DFT results

initially clean Si(111)-(2×2) adatom–rest-atom surface after adsorption of 7.8 Cl atoms per nm² (1.53 nm² cell) was studied in r²SCAN+rVV10 (remark: a rebuilt layer, which a real surface needn't reach; from a provisional projection), where its mean ICOHP of the intact back bonds to Si before the modification (surface Si bonded to 1 Cl of the added atoms) equals -5.07 eV and its mean ICOHP of the intact back bonds to Si after the modification (surface Si bonded to 1 Cl of the added atoms) equals -5.54 eV.